Simulation summary

Compound; Symmetry; Functional; Result
BSF; #11; r²SCAN+rVV10; "nearest neighbours (B–F) 1.34 Å; nearest neighbours (B–S) 1.96 Å"
Ti6MnBi2 intermetallic; #189; r²SCAN; "nearest neighbours (Ti–Mn) 2.48 Å; nearest neighbours (Ti–Bi) 2.90 Å"
Bi2PuO4Te; #123; r²SCAN; "nearest neighbours (Bi–O) 2.31 Å; nearest neighbours (Pu–O) 2.38 Å; nearest neighbours (Bi–Te) 3.44 Å"
Ag5Au12Ga2 intermetallic; #12; r²SCAN; "nearest neighbours (Au–Ga) 2.58 Å; nearest neighbours (Ag–Au) 2.80 Å"
LaIr2GaSn intermetallic; #129; r²SCAN; "nearest neighbours (Ir–Ga) 2.53 Å; nearest neighbours (Ir–Sn) 2.62 Å; nearest neighbours (La–Ir) 3.36 Å"
rubidium holmium protactinium sulfide (Rb3Ho3PaS8); #166; r²SCAN+rVV10; "nearest neighbours (Ho–S) 2.74 Å; nearest neighbours (Pa–S) 2.74 Å; nearest neighbours (Rb–S) 3.32 Å"
sodium lead yttrium bromide (NaPbYBr6); #163; r²SCAN+rVV10; "nearest neighbours (Y–Br) 2.80 Å; nearest neighbours (Na–Br) 2.90 Å; nearest neighbours (Pb–Br) 3.02 Å"
strontium platinum gold nitride (Sr2PtAuN); #123; r²SCAN; "nearest neighbours (Pt–N) 1.92 Å; nearest neighbours (Sr–N) 2.69 Å; nearest neighbours (Sr–Au) 3.31 Å"